According to HSE06 hybrid DFT, a neutral Ni vacancy in LaScNi4 (space group F-43m) (24-atom cell) has a density of states within about 0.4 eV of the Fermi level of 0.407 states/eV per atom.

At the r2SCAN meta-GGA level, the (110) surface plane of MgZrPdAg (space group No. 216) (film thickness 13.9 Å) shows a mean distance to the nearest neighbour of 2.705 Å, a distance between the film's outermost nuclei of 12.83 Å and a shortest distance between two atoms of 2.561 Å.

At the r2SCAN meta-GGA level, indium replacing palladium (In_Pd) (site 2 of 2) in D024 TiPd3 (on 1 of 36 sublattice sites) shows a density of states within about 0.4 eV of the Fermi level of 0.603 states/eV per atom.

According to mBEEF, a film, in (110) orientation, of TaNbSi (~9 Å slab cut parallel to {112} of the tetragonal parent structure, with W occupying the outermost Ta sites) has a work function of 4.11 eV.